AM05 predicts that rock-salt ZrN (Fm-3m) has a DOS within ~0.2 eV of E$_{F}$ of 0.321 states/eV per atom and an average Fermi velocity of 10.53 10⁵ m/s. hybrid DFT (HSE06) predicts that the (100) In2 Ni1 Sc2 Sn4 surface (Cmmm, orthorhombic) (6.3 Å film) (remark: doubtful: it includes the strain energy of another functional's geometry) has a specific surface energy of 0.97 J/m2. DFT (r2SCAN) predicts that the (001) F6 Na1 Rh1 surface (Fm$\bar{3}$m, cubic) (4.2 Å film) has a mean nearest-neighbor separation of 1.907 Å, a film thickness measured between the outermost atomic centers of 3.643 Å and a shortest nearest-neighbor distance of 1.821 Å. PBEsol+D3(BJ) gives Bi2 O1 Sr4 (I4/mmm, tetragonal) an effective mass of electrons of 0.08 m₀. DFT (r2SCAN) gives the (100) Br2 O1 Rb4 surface (I4/mmm, tetragonal) (8.1 Å film) a calculated electronic band gap of 0.80 eV. vdW-DF2 predicts that Ir2 Mg6 Rh1 (P$\bar{3}$m1, trigonal) has a DOS within ~0.2 eV of E$_{F}$ of 0.322 states/eV per atom. DFT-PBEsol predicts that the neutral point defect Al$_{\mathrm{Ge}}$ in Al2 Co2 Ge1 (P$\bar{3}$m1, trigonal) (30-atom cell, from the pure elements) has a defect formation enthalpy ΔH$_{f}$ of -0.06 eV. HSEsol predicts that the point defect Cu$_{\mathrm{Pd}}$ in Ir1 Pd1 Rh6 (P4/mmm, tetragonal) (1 in 4) has a DOS within ~0.4 eV of E$_{F}$ of 0.833 states/eV per atom.